DFT results

formula & symmetry & system & method & remark & result \\
\hline
ZnCu$_3$Ni$_4$ & I4/mmm, #139 & -0.8% (100) biaxial strain & WC & doubtful: the average over energy may be far from the value at the Fermi level itself, and can even change the other way & DOS within ~0.2 eV of E$_F$ 1.238 states/eV per atom \\
MoTi$_4$GeSi$_2$ & Imm2, #44 & +1.2% (001) biaxial strain & r2SCAN+SOC & - & DOS within ~0.2 eV of E$_F$ 0.577 states/eV per atom \\
CdHg$_2$Te$_3$ & I4/mmm, #139 & - & DFT (LDA) & - & DOS within ~0.2 eV of E$_F$ 0.540 states/eV per atom \\
NiCoPt$_2$Sc$_4$ & R-3m, #166 & 8 GPa & DFT-PBEsol & - & DOS within ~0.2 eV of E$_F$ 0.614 states/eV per atom \\
FeYI & P-3m1, #164 & - & rev-vdW-DF2 & - & DOS within ~0.2 eV of E$_F$ 0.546 states/eV per atom; spin polarization near the Fermi level 20.55 %; max. atomic spin moment m$_s$ 1.245 Bohr magnetons \\
FeRh$_2$Se$_6$ & C2/m, #12 & - & DFT-r2SCAN & doubtful: the average over energy may be far from the value at the Fermi level itself, and can even change the other way & DOS within ~0.2 eV of E$_F$ 0.251 states/eV per atom \\
Ag & - & -1.5% (111) biaxial strain & DFT-HSE06 & - & DOS within ~0.2 eV of E$_F$ 0.236 states/eV per atom; ⟨v$_F$⟩ 16.16 10⁵ m/s \\
SnAg$_2$STe$_2$ & P3m1, #156 & keeping the In$_2$SnSTe$_2$ lattice & DFT-r2SCAN & doubtful: this method may have relaxed the cell to another structure than the given one & DOS within ~0.2 eV of E$_F$ 0.608 states/eV per atom \\
TiAlO3 & R-3, rhombohedral & (0001) in-plane biaxial strain of +1.5%, no out-of-plane cell relaxation & DFT-PBEsol & - & DOS within ~0.2 eV of E$_F$ 0.408 states/eV per atom; spin polarization near the Fermi level 98.93 %; max. atomic spin moment m$_s$ 0.832 Bohr magnetons; elastic strain energy 6.714 meV per atom; avg. in-plane stress (+ = tension) 7.748 GPa \\
MoNi$_2$Ge$_2$Si$_4$ & C222, #21 & - & mBEEF & - & DOS within ~0.2 eV of E$_F$ 0.536 states/eV per atom \\
hexagonal close-packed Mg & - & +1% (0001) biaxial strain & DFT (LDA) & doubtful & DOS within ~0.2 eV of E$_F$ 0.377 states/eV per atom \\
SnCu$_5$ & Cmmm, #65 & 8 GPa & DFT-r2SCAN & - & DOS within ~0.2 eV of E$_F$ 0.266 states/eV per atom \\